Computed values

LiLuO2 in Pnma (temperature: 300) was studied in self-consistent phonons (a learned potential corrected by PBEsol, on DFT's structure as the potential relaxed it when warm), where its lowest static frequency in the superlattice at 300 K by SCPH in a potential corrected to PBEsol equals 35 cm⁻¹, its static frequency of the softest mode that doubles the cell at 300 K by SCPH in a potential corrected to PBEsol equals 35 cm⁻¹, its static frequency of the lowest optical mode at Γ at 300 K by SCPH in a potential corrected to PBEsol equals 51 cm⁻¹, its anharmonicity σ at 300 K by SCPH in a potential corrected to PBEsol equals 0.25, its volume at 300 K by SCPH in a potential corrected to PBEsol equals 11.69 Å³ per atom and its vibrational free energy at 300 K by SCPH in a potential corrected to PBEsol equals 34.4 meV per atom.